Simulation summary

crystal & space group & theory & calculated excess of the least direct gap over the band gap in TASK [eV] \\
\hline
trigonal RaZnO$_2$ & P3$_1$21 & TASK & 0.04 \\